Simulation summary

crystal & space group & system & method & remark & surface energy [J/m²] & expt. \\
\hline
SbTe3(01-15) slab & #166 & - & r²SCAN+rVV10 & - & 0.39 & - \\
SiTe2O8(11-1) slab & #2 & - & DFT (r2SCAN) & - & 1.17 & - \\
K3LiCuSiAs3 & P21/m & (110) surface & r²SCAN+rVV10 & - & 0.52 & - \\
Ru2FeSi(110) slab & #225 & - & DFT (r2SCAN) & - & 2.49 & - \\
Co4Rh2O9(0001) slab & #165 & spin-paired calculation & DFT (r2SCAN) & - & 1.57 & - \\
Mg2Zn3Ga & P63/mmc & (0001) surface & DFT (r2SCAN) & - & 0.83 & - \\
Li2NiSi(331) slab & #216 & spin-paired calculation & DFT (PBEsol) & - & 1.13 & - \\
Ca3Mg6Si5(11-20) slab & #176 & - & DFT (r2SCAN) & may be polar & 0.99 & - \\
Mg8Ni3Mn2O13(21-2) slab & #1 & - & r²SCAN+U & - & 1.03 & - \\
Tb5O4F7(010) slab & #39 & - & DFT (r2SCAN) & - & 0.66 & - \\
Hf4O5N2(101) slab & #108 & - & DFT (r2SCAN) & - & 1.38 & - \\
Ta3Os & Pm-3n & (310) surface & DFT (r2SCAN) & - & 3.24 & - \\
Mn2GeO6 & C2/m & (201) surface & DFT (r2SCAN) & - & 0.40 & - \\
Sr4Ga11Ge12(110) slab & #223 & - & DFT (r2SCAN) & - & 0.72 & - \\
Li2MgMn3GeAs2(001) slab & #67 & - & DFT (r2SCAN) & - & 0.54 & - \\
NbNOF6(11-23) slab & #146 & - & r²SCAN+rVV10 & perhaps lowered by a distortion & 0.21 & - \\
Mg4Ni6Ge2AsO16(20-1) slab & #12 & - & DFT (r2SCAN) & - & 1.38 & - \\
Pd2Zn & I4/mmm & (110) surface & DFT (LDA) & - & 1.86 & - \\
HgCd3Se4(102) slab & #121 & - & r²SCAN+rVV10 & - & 0.43 & - \\
LaSnBi(021) slab & #63 & - & DFT (r2SCAN) & - & 0.73 & - \\
Ba2MoO5 & P212121 & (120) surface & DFT (r2SCAN) & - & 0.58 & - \\
NaLiCa4Sb2O2(114) slab & #139 & - & r²SCAN+rVV10 & - & 1.11 & - \\
SiClF3 & R3m & (0001) surface & r²SCAN+rVV10 & - & 0.11 & - \\
Ag2Ge2Sb2Se5S(20-1) slab & #4 & - & DFT (r2SCAN) & - & 0.24 & - \\
Hg2As3P(001) slab & #4 & - & DFT (r2SCAN) & - & 0.30 & - \\
GeAs2Te4(0001) slab & #166 & - & r²SCAN+rVV10 & - & 0.17 & - \\
MnCoGe(231) slab & #46 & - & DFT (r2SCAN) & - & 1.45 & - \\
Lu7BiMo4O24(110) slab & #5 & - & r²SCAN+U & - & 1.07 & - \\
β-Sn(001) slab & #141 & - & DFT (r2SCAN) & - & 0.48 & Sn (I41/amd): mean surface energy = 0.685 J/m² (solid-vapour, at the melting point) \\
L12 CoNi3 & Pm-3m & (111) surface & DFT (r2SCAN) & - & 2.13 & - \\
RuAl3(112) slab & #139 & - & DFT (r2SCAN) & - & 0.98 & - \\
Fe2Sn3Sb(101) slab & #42 & - & DFT (r2SCAN) & - & 0.65 & - \\